r2SCAN meta-GGA run on Sc2MnPt3Si4 (space group P-4m2) finished: heat of formation = -0.96 eV atom⁻¹
r2SCAN meta-GGA run on Ca2Cu3ZnP4 (space group P-4m2) finished: avg. Bader charge (Ca) = 1.44 e, avg. Bader charge (Cu) = 0.12 e, avg. Bader charge (Zn) = 0.56 e, avg. Bader charge (P) = -0.95 e
r2SCAN meta-GGA run on ZrAu3Zn2 (space group P-3m1, no. 164) finished: occupation n_4d per Zr atom = 3.4, centre of gravity of the occupied Zr 4d states with respect to the Fermi energy = -2.83 eV, occupation n_5d per Au atom = 9.7, centre of gravity of the occupied Au 5d states with respect to the Fermi energy = -5.19 eV, occupation n_3d per Zn atom = 10, centre of gravity of the occupied Zn 3d states with respect to the Fermi energy = -7.75 eV
r2SCAN meta-GGA run on Zr5TaZn4 (space group P4/mmm, no. 123) finished: average Bader volume of Zr = 16.8 Å³, average Bader volume of Ta = 24.8 Å³, average Bader volume of Zn = 20.0 Å³
HSE06 hybrid DFT run on AlW3O8 (space group P-1, no. 2) finished: size of the largest magnetic moment inside any tungsten atomic sphere = 0.54 μB
r2SCAN meta-GGA run on Nb2MnSi2 (space group C2/m, no. 12) finished: electronic density of states at the Fermi level N(EF) = 0.35 per eV per atom
r2SCAN meta-GGA run on Ru4Rh3Pt2 (space group C2/m, no. 12) finished: heat of formation = 0.00 eV atom⁻¹
r2SCAN+U run on La2NiO3F2 (space group Cccm) finished: average Bader volume of La = 17.9 Å³, average Bader volume of Ni = 8.8 Å³, average Bader volume of O = 12.1 Å³, average Bader volume of F = 12.8 Å³